[LAK on r2SCAN geometries] amorphous indium-zinc oxide (2:1 In:Zn), In atom (bonded to 5 O; 3.19 Å from the defect) at interstitial H (charge -1; as a hydroxyl; nearest metals Zn at 2.4 Å, In at 2.8 Å, In at 2.9 Å, In at 3.0 Å and In at 3.1 Å) (remark: such values missed their lab check, which had only other elements; a learned potential made the glass; metals trap two of the electrons, and in HSE06 such forms are almost never as stable as charge +1): quadrupole coupling C_Q of ¹¹⁵In = 120 MHz
[ωB97M-V/SMD//B3LYP-D4] the aqueous reaction S(O)2(OH)(OOH) + SiH2(OH)(SiH3) → H2SO4 + SiH2(OH)(OSiH3), undissociated molecules at 1 mol/L in pure water, no explicit solvent (remark: checked against only a few measurements): Gibbs energy of reaction at 25 °C = -559.2 kJ/mol, electronic energy of reaction = -565.2 kJ/mol
[hybrid DFT (HSE06)] bixbyite In2O3 (Ia-3), As on O's site, charge +3, As relaxed off the site, like an interstitial beside a vacancy: on-site force constant of As (softest direction) = 14.8 eV/Å², on-site force constant of As (intermediate direction) = 21.0 eV/Å², on-site force constant of As (stiffest direction) = 24.7 eV/Å²
[HSE06 on r2SCAN+rVV10 geometries] Sn-doped Pbcn Hf0.5Zr0.5O2 (6.25 cat.% Sn), in-plane cell vectors of the polar phase's (001) plane scaled by 0% biaxial strain, own orientation of lowest energy, one special quasi-random Hf15Zr15Sn2O64 cell (remark: not checked against measurements): calculated band gap (counting any defect levels) = 5.76 eV
[DD-PBE0 on HSE06 geometries] monoclinic HfO2 (P21/c), Sc on Hf's site next to W on Hf's site, charge 0, spin 1/2, about C1 symmetry, nucleus: O with 1 W at 1.98 Å, 1 Hf at 2.06 Å and 1 Sc at 2.09 Å, 1.98 Å from the atom with the most spin: isotropic ¹⁷O hyperfine coupling a = 0.73 MHz, axial ¹⁷O hyperfine coupling b (A∥ = a + 2b) = -4.69 MHz, quadrupole coupling eQVzz/h of ¹⁷O = -2.73 MHz, net spin on the atom (in its Voronoi cell) = 0.031 electrons
[DFT (r2SCAN)] wurtzite AlN alloyed with Ca and Hf at 8.33% and 8.33% of the cation sites, respectively, (0001) layer under equibiaxial strain of +2%, one Al40Ca4Hf4N48 special quasi-random cell, domain-wall-free polarity inversion through the h-BN-like layered structure (remark: the same calculation in r2SCAN+rVV10 missed its lab check; real films switch at far lower fields): intrinsic coercive field from the path's steepest slope (forward) = 24.0 MV/cm, intrinsic coercive field from the path's steepest slope (backward) = 23.0 MV/cm
[r2SCAN+rVV10] a bilayer of GaSe-type GaInS2 (S-In-Ga-S from the bottom) on GaSe in AbbA BaaB stacking, sites lettered from the bottom, anions in capitals, strained to a common lattice (remark: not checked against measurements): interlayer spacing between the facing atomic planes = 3.212 Å, electrostatic potential step (vacuum above minus below) = 328.4 mV, interlayer shear mode of rigid layers = 13.6 cm-1, interlayer breathing mode of rigid layers = 26.8 cm-1, electron transfer from the lower layer to the upper = 1.34 ×10¹² cm⁻²
[PBE0-D3(BJ)/SMD//B3LYP-D4] NH3-facilitated splitting of the Si(OH)3-OB(OH)2 cluster (borosilicate glass model) at its Si-O linkage by a water molecule in aqueous medium, associative pathway, 3 additional explicit waters, etchant concentration 1 mol/L (remark: this method missed its lab check; the change with temperature is unreliable): log10 of the Eyring rate per bond in s⁻¹ (80 °C, 1 mol/L of etchant) = 3.6
[rev-vdW-DF2] a single Zr adatom on monolayer 1T-SnS2 (remark: the same calculation in r2SCAN+rVV10 missed its lab check on metal adatoms): adsorption energy from the free atom (negative if bound) = -7.098 eV
[DFT (r2SCAN)] Al3Ni2 (P-3m1), unsupported nanowire of diameter 0.42 nm with its axis along [0001], made, 5-atom Al3Ni2 repeat unit: share of the bulk's bonds lost in the ideal cut (bonds of up to 2.91 Å) = 57 %, share of undercoordinated atoms in the ideal cut = 100 %
[G0W0@ωB97X-D3(BJ)//ωB97X-D3(BJ)] gaseous c-C6H12, name: cyclohexane: binding energy of occupied level 1 (counted from the highest, with levels of like energy grouped) = 10.9 eV, binding energy of occupied level 2 (counted from the highest, with levels of like energy grouped) = 11.6 eV, binding energy of occupied level 3 (counted from the highest, with levels of like energy grouped) = 12.3 eV, binding energy of occupied level 4 (counted from the highest, with levels of like energy grouped) = 12.9 eV, binding energy of occupied level 5 (counted from the highest, with levels of like energy grouped) = 13.3 eV, binding energy of occupied level 6 (counted from the highest, with levels of like energy grouped) = 15.1 eV
[TASK on r2SCAN+rVV10 geometries] wurtzite Al0.67Sc0.33N(0001) capacitor with short-circuited Pt(111) electrodes, 8 cation planes, ordered alloy with zigzag chains of the minority cation, fcc Pt strained to the film, abrupt single-domain model, first metal plane of the top electrode replaced by Nb, polarization pointing away from the top interface (remark: the same calculation in HSE06 missed its lab check; an electrode reconstructed): electron barrier (interface that the polarization points away from) = 1.13 eV, electron barrier (interface that the polarization points toward) = 2.77 eV, hole barrier (interface that the polarization points away from) = 2.92 eV, hole barrier (interface that the polarization points toward) = 1.28 eV
[r2SCAN on r2SCAN+rVV10 geometries] GeS2 in the amorphous state, reaction Ge-S + H2 → Ge-H + H-S of one molecule with one Ge-S bond, one bond selected for low E_product, r = 2.14 Å, θ(Ge–S–Ge) = 104°, nearest neighbors of attacked Ge: 3 S, of leaving S: 2 Ge (remark: the same calculation in r2SCAN+rVV10 missed its lab check on reaction energies; a learned potential made the glass; the attacked bond doesn't fully break): reaction energy (from the free gas and the empty glass, negative if favourable) = -0.55 eV
[rev-vdW-DF2] bilayer of SnSSe (S-Sn-Se from the bottom) midway between AbC AcB and AbC BaC stacking, stacking sequence read from the bottom up, capital letters denote anions (remark: not checked against measurements): electrostatic potential step (vacuum above minus below) = 560.5 mV
[LAK on r2SCAN geometries] amorphous mixed oxide of indium, gallium and zinc in the atomic proportions 2:3:1, O atom (neighbours Ga at 1.87 Å (which has 4 O), Ga at 1.88 Å (4 O), Ga at 1.92 Å (4 O); 2.9 Å from the defect) at an O vacancy (charge 0; the missing O was bonded to 1 In and 2 Ga; nearest metals Ga at 1.6 Å, In at 1.7 Å, Ga at 2.8 Å, Ga at 3.2 Å and Ga at 3.6 Å) (remark: such values missed their lab check; a learned potential made the glass; includes a lasting rearrangement of the glass): quadrupole coupling C_Q of ¹⁷O = 3.77 MHz, field-gradient asymmetry η = 0.06
[LAK with a full core hole on r2SCAN geometries] amorphous mixed oxide of indium, gallium and zinc in the atomic proportions 2:1:1, O atom (neighbours In at 2.04 Å (which has 6 O), Zn at 2.09 Å (5 O), In at 2.23 Å (6 O), In at 2.26 Å (7 O)), defect-free, melt-quenched sample 8, broadened by 1 eV, energy scale aligned to the experimental peak of ZnO (remark: not checked against measurements; a learned potential made the glass): peak cross-section of the O K-edge absorption (1st of 5 peaks) = 0.85 Mb, peak cross-section of the O K-edge absorption (2nd of 5 peaks) = 0.59 Mb, peak cross-section of the O K-edge absorption (3rd of 5 peaks) = 0.69 Mb, peak cross-section of the O K-edge absorption (4th of 5 peaks) = 0.68 Mb, peak cross-section of the O K-edge absorption (5th of 5 peaks) = 0.38 Mb
[harmonic transition-state theory on RPBE//rev-vdW-DF2] dissociation of Rh(acac)(CO)2* into Rh(CO)2* and acac* on Rh(111) holding 11.4 Al adatoms per nm², 1.57 nm² cell, acac: acetylacetonate (remark: the surface itself rearranges; a bond is so stretched that an adsorbate may be little more than its pieces; it may split as it lands; the layer has a lower arrangement that the search missed; the barrier may be far too high, as the path may not begin at the reactant's lowest pose; the layer rearranges into a higher form than its reference, and a lower one may exist; the search may have missed a lower arrangement of the layer; may be too fast, as any rise to the separated fragments isn't counted): log10 of the forward rate constant in s⁻¹ (200 °C) = 7.1, log10 of the forward rate constant in s⁻¹ (300 °C) = 8.1, log10 of the forward rate constant in s⁻¹ (400 °C) = 8.8
[PBEsol on HSE06 geometries] α-Al2O3 (R-3c), F on O's site next to Zr on Al's site, charge -1, spin 1/2, about C1 symmetry, nucleus: Zr with 5 O at 2.06 to 2.37 Å and 1 F at 2.11 Å, part of the defect and with the most spin (remark: hardly checked against measurements for such a metal; the orbital term is left out, and may be large; the isotropic part lacks core polarization): axial ⁹¹Zr hyperfine coupling b (A∥ = a + 2b) = 22.4 MHz
[r2SCAN+rVV10] hydroxylated wurtzite ZnO(0001), with 5.6 bridging OH per nm², etch step *Zn + *OH + HI(g) → *Zn-I + H2O(g) (HI turning OH into H2O), 1.08 nm² cell (remark: the polar slab has an unscreened field): zero-point correction to the reaction energy (from the separated reactants to the separated products) = 0.11 eV
[DFT (r2SCAN)] amorphous gallium-zinc oxide (1:1 Ga:Zn), Ga atom (bonded to 4 O; 3.19 Å from the defect) at interstitial H (charge -1; as H on metal; nearest metals Zn at 1.7 Å, Ga at 1.8 Å, Zn at 3.1 Å, Zn at 3.2 Å and Ga at 3.2 Å) (remark: not checked against measurements; a learned potential made the glass; usually not the lowest form at this charge; without the cell's charged background, about 0.2 eV higher per unit of positive charge; with the core hole its sign may differ): initial-state Ga 1s binding-energy shift (relative to its element's mean in the defect-free film) = -0.25 eV, initial-state Ga 1s binding-energy shift (relative to the same atom without the defect) = -0.22 eV
[LC-ωPBE-D3(BJ)/SMD//B3LYP-D4 with no outer waters and a literature proton hydration energy] dissociation of [Au(C2H3N3)(H2O)3]³⁺ into [Au(C2H3N3)(OH)(H2O)2]²⁺ and H⁺ in water, ligand, in any protonation state: 1,2,4-triazole (remark: the same calculation in ωB97M-V/SMD missed its lab check; the method's mean absolute error on like measurements is 4.1 log units): pKa at 25 °C = -14.4
[DFT (LDA)] rutile-structured TiO2 with Ti-site co-substitution of 3 Ta and 1 Li per 16-f.u. supercell, space group Cm, lowest-energy configuration sampled, fully relaxed at zero pressure, a ≤ b in the parent rutile frame (remark: not checked against measurements; the rutile cell can't hold a distortion that may lower it; functionals disagree on how polar it is; undoped rutile TiO2 comes out much too soft; includes local shifts around the defects): mean polar displacement of Ti along a = 0.008 Å, mean polar displacement of Ti along b = 0.008 Å, mean polar displacement of Ti along c = 0.010 Å
[DFT-PBEsol] diffusion of the Si self-interstitial along the coincidence interface of B20 CoSi(001) with Ta-terminated WC-type TaN(0001), 8:21 supercell match, relative rotation 0°, with the strain (-0.5% and -1.5%) applied to TaN (remark: the same calculation in r2SCAN missed its lab check; an idealized interface; a path might leave an antisite behind; not relaxed in its magnetic state; the defect's lowest form includes an antisite, and might come apart; the interface was relaxed in a higher electronic state): migration barrier in the easiest direction minus the bulk's = 1.23 eV
[RPBE on r2SCAN geometries] added K atom in a-NbN, relaxed from the largest voids, site-averaged (remark: not checked against measurements; a learned potential made the glass; the glass settled further at some sites): solution energy (against bulk K) = 2.68 eV